| Crystal | Space group | Case | Theory | Result |
|---|---|---|---|---|
| FeMnLaBaO₆ | R3, No. 146 | - | r2SCAN+U | calculated Eg (direct) 2.08 eV |
| AuHgTe₂ | R-3m, No. 166 | type: chalcopyrite | r2SCAN meta-GGA | relative total energy ΔE of the chalcopyrite structure -27 meV per atom |
| Be4NiO5 | Pmn21 | - | r2SCAN meta-GGA | K0 212 GPa |
| NbMg₂N₃ | Cc, No. 9 | - | r2SCAN meta-GGA | net magnetic moment μ 0.00 μB per atom |
| FeCoNiCuSr₂N₄ | P-1, No. 2 | - | r2SCAN meta-GGA | ΔHf -0.32 eV atom⁻¹ |
| MnNiO₃ | R3c, No. 161 | - | r2SCAN+U | density 5.72 g/cc; decomposition energy ΔEd (compound minus competing phases) 72 meV per atom |
| rock salt YN | - | (100) face | r2SCAN meta-GGA | E_vac − E_VBM 3.33 eV |
| Zn2S3 | Pmn21 | - | r2SCAN+rVV10 | net magnetic moment μ 0.00 μB per atom |